{"compound": "kesterite ZnCu₂GeS₄", "space_group": "I4̄", "system": "temperature: 300", "method": "Boltzmann equation in r2SCAN", "mean κ_lat at T = 300 K obtained by solving the phonon Boltzmann equation with r2SCAN force constants [W/(m·K)]": 8.24, "smallest principal value of the lattice thermal conductivity tensor at 300 K from the Boltzmann transport equation with r²SCAN [W/(m·K)]": 8.24, "κL,max/κL,min at 300 K (r2SCAN, BTE)": 1.00, "mean relative phonon linewidth at 300 K (BTE, r2SCAN) [%]": 2.86, "relative coherence contribution to the lattice thermal conductivity at 300 K (BTE, r2SCAN) [%]": 1.71}
{"compound": "Zn₂Te₃O₈", "space_group": "C2/c", "method": "r2SCAN meta-GGA", "net spin moment [μB/atom]": 0.00}
{"compound": "Cd₃Mg₂TeS₄", "space_group": "I4̄m2", "method": "DD-r2SCANH with spin-orbit coupling", "theoretical energy gap [eV]": 2.29}
{"compound": "Sc₅Si₂Sb₂", "space_group": "Cmce", "method": "r2SCAN+rVV10", "formation energy from the elements [eV atom⁻¹]": -1.00}
{"compound": "IrZr₆Sb₂", "space_group": "P6̄2m", "method": "the Boltzmann equation for a metal (on r2SCAN's electron-phonon coupling, with PBEsol's spin-orbit correction)", "electron MFP at 300 K (r²SCAN, incl. SOC correction if any) [nm]": 3.7, "phonon-limited electrical resistivity at 300 K (r2SCAN, including any spin-orbit correction) [μΩ cm]": 52.09, "ρ(300 K) for 8 nm × 8 nm wire (r2SCAN, SOC-corrected where applicable) [μΩ cm]": 28.8, "Drude relaxation time at 300 K (r2SCAN, with any spin-orbit correction) [fs]": 8.7, "maximum-to-minimum directional resistivity ratio": 4.67, "electrical resistivity due to phonon scattering at 300 K along the least resistive direction [μΩ cm]": 24.80}
{"compound": "SnCu₂Tl₂S₄", "space_group": "Ibam", "method": "HSE06 hybrid DFT", "formation energy from the elements [eV atom⁻¹]": -0.41}
{"compound": "MnBaSe₂", "space_group": "Pnma", "method": "HSE06 hybrid DFT", "theoretical smallest direct gap [eV]": 2.65}
{"compound": "In4As3S", "space_group": "I-42m", "method": "r2SCAN+rVV10", "bulk elastic modulus [GPa]": 53}
{"compound": "Zr2CS MAX phase", "space_group": "P63/mmc", "method": "linear response in r2SCAN", "total EPC strength": 0.16}
{"compound": "LiZn3GaS5", "space_group": "P1", "method": "DD-RSH-CAM with spin-orbit coupling", "theoretical energy gap [eV]": 4.48}
{"compound": "Ba3Bi2NbO9", "space_group": "C2/m", "system": "(31-2) surface", "method": "r2SCAN+rVV10", "E_surf [J/m2]": 0.84}
{"compound": "Y2FeCo2", "space_group": "Cmce", "method": "r2SCAN meta-GGA", "mean atomic volume [Å³ per atom]": 18.1}
{"compound": "Pd₄Gd₃", "space_group": "R3̄", "method": "r2SCAN meta-GGA", "remark": "the magnetic order is undecided", "max. atomic moment [μB]": 7.06, "volume magnetization μ0M [T]": 0.57, "magnitude of the spin polarization at the Fermi level [%]": 11, "energetic preference for ferromagnetism over the lowest-lying alternative ordering [meV per magnetic atom]": -4}
{"compound": "arsenopyrite-type RuSbTe", "space_group": "P2₁/c", "method": "r2SCAN+rVV10", "net spin moment [μB/atom]": 0.00}
{"compound": "rhombohedral YOF", "space_group": "R3̄m", "method": "r2SCAN+rVV10", "bulk elastic modulus [GPa]": 151}
{"compound": "ZnPdLaSi₂", "space_group": "I4̄m2", "method": "r2SCAN meta-GGA", "formation energy from the elements [eV atom⁻¹]": -0.80}